Calculations on Li2SrCa2Ge2Te4Se2 (space group R-3m) with r2SCAN, of the electrons alone, at long wavelengths yield a linear birefringence of 0.499 and an optical refractive index of 3.018. Calculations on the (011) surface of KCdGaAs2 (space group Pnma) with r2SCAN+rVV10 yield an E_surf of 0.5 J/m^2. Calculations on tetragonal Na4Fe3Ge3O12(O3) (space group P-4) with r2SCAN+U yield a ΔE_f of -1.7 eV per atom. Calculations on the (100) surface of NaNbSiO5 (space group P21/c) with r2SCAN+rVV10 yield an IP of 6.5 eV.